We ran the RPA on formation and cohesion (on r²SCAN's orbitals) on orthorhombic C2IrY (Amm2, No. 38) and found that its E_f (RPA) is -0.34 eV/atom and its atomisation energy per atom within the random phase approximation (RPA) is 6.78 eV/atom.

When MnP-type GePd is calculated with the RPA on formation and cohesion (on r²SCAN's orbitals), the E_f (RPA) is -0.43 eV/atom and the atomisation energy per atom within the random phase approximation (RPA) is 4.15 eV/atom.

When trigonal CrN3Sc2 (P-3m1, No. 164) is calculated with the RPA on formation and cohesion (on r²SCAN's orbitals), the E_f (RPA) is -1.62 eV/atom and the atomisation energy per atom within the random phase approximation (RPA) is 5.92 eV/atom.

We ran the RPA on formation and cohesion (on r²SCAN's orbitals) on chalcopyrite As2MgSi (I-42d, No. 122) (remark: from grey As) and found that its E_f (RPA) is -0.41 eV/atom.

We ran the RPA on formation and cohesion (on r²SCAN's orbitals) on orthorhombic B12MgSi2 (Cmc2_1, No. 36) and found that its E_f (RPA) is -0.11 eV/atom and its atomisation energy per atom within the random phase approximation (RPA) is 5.27 eV/atom.

When cubic O3SrTi (Pm-3m, No. 221) is calculated with the RPA on formation and cohesion (on r²SCAN's orbitals) (remark: from hcp Ti), the E_f (RPA) is -3.40 eV/atom. Measurements on it find a formation enthalpy of -1672.4 kJ/mol (298 K).

We ran the RPA on formation and cohesion (on r²SCAN's orbitals) on tetragonal B4BaC4Ca (P4/nbm, No. 125) and found that its E_f (RPA) is -0.37 eV/atom and its atomisation energy per atom within the random phase approximation (RPA) is 5.79 eV/atom.

When tetragonal CaF2 (P4_2/mnm, No. 136) is calculated with the RPA on formation and cohesion (on r²SCAN's orbitals), the E_f (RPA) is -4.11 eV/atom and the atomisation energy per atom within the random phase approximation (RPA) is 5.11 eV/atom. Experiment gives CaF2 (Fm-3m) a cohesive energy of 370.6 kcal/mol, or 5.357 eV per atom. Experiment gives CaF2 (fluorite, Fm-3m) a formation enthalpy of -1226.4 kJ/mol (298 K).

We ran the RPA on formation and cohesion (on r²SCAN's orbitals) on rhombohedral F6PdSn (R-3, No. 148) (remark: from white Sn) and found that its E_f (RPA) is -2.11 eV/atom.

We ran the RPA on formation and cohesion (on r²SCAN's orbitals) on ScRhP (P-62m) and found that its E_f (RPA) is -1.30 eV/atom and its atomisation energy per atom within the random phase approximation (RPA) is 5.61 eV/atom.

When cubic Ca2Ge is calculated with the RPA on formation and cohesion (on r²SCAN's orbitals), the E_f (RPA) is -0.65 eV/atom and the atomisation energy per atom within the random phase approximation (RPA) is 2.98 eV/atom.

When Nb5Sn3 (I4/mcm) is calculated with the RPA on formation and cohesion (on r²SCAN's orbitals) (remark: from white Sn), the E_f (RPA) is -0.28 eV/atom.

When SrLa2SnTe2 (P-3m1) is calculated with the RPA on formation and cohesion (on r²SCAN's orbitals) (remark: from white Sn), the E_f (RPA) is -1.54 eV/atom.

When tetragonal AsB2P (I-42d, No. 122) is calculated with the RPA on formation and cohesion (on r²SCAN's orbitals), the E_f (RPA) is -0.33 eV/atom and the atomisation energy per atom within the random phase approximation (RPA) is 4.67 eV/atom.

When rhombohedral HgLi2O2 (R-3m, No. 166) is calculated with the RPA on formation and cohesion (on r²SCAN's orbitals), the E_f (RPA) is -1.45 eV/atom and the atomisation energy per atom within the random phase approximation (RPA) is 3.08 eV/atom.

We ran the RPA on formation and cohesion (on r²SCAN's orbitals) on cubic Ge6Rh6ScY4 (Im-3m, No. 229) and found that its E_f (RPA) is -0.99 eV/atom and its atomisation energy per atom within the random phase approximation (RPA) is 5.59 eV/atom.